{"formula": "CoNiGeSi", "sg": "P21", "case": "(100) in-plane biaxial strain of -1.5%", "xc": "PW91", "remark": "doubtful: it includes the strain energy of another functional's geometry", "strain energy [meV/atom]": 4.103}
{"formula": "Ga2O3", "sg": "R-3c", "case": "with the lattice vectors of Al2O3", "experiment": "unstrained Ga2O3 (α (corundum), R-3c): smallest direct gap 5.3 eV", "xc": "HSE06@PBE", "calculated minimum direct band gap [eV]": 5.934}
{"formula": "Hf2SiN4", "sg": "I-42d", "xc": "PET-OMAD-S+D3(BJ) (machine-learned potential)", "elastic tensor component C44 [GPa]": 117.2, "Poisson's ratio νH in the Hill approximation": 0.302, "vL (polycrystal) [km/s]": 6.005, "isotropic aggregate VS [km/s]": 3.196, "Debye temperature from elastic constants [K]": 465.6}
{"formula": "BiFe2AlO6", "sg": "R3", "case": "(0001) plane strained biaxially by -2.4%, remaining dimensions unchanged", "xc": "DFT (PBE)", "harmonic mean of the directional hole effective masses [m0]": 1.781, "maximum atom-resolved spin moment [Bohr magnetons]": 3.467, "strain energy [meV/atom]": 18.31, "avg. in-plane stress (+ = tension) [GPa]": -10.62}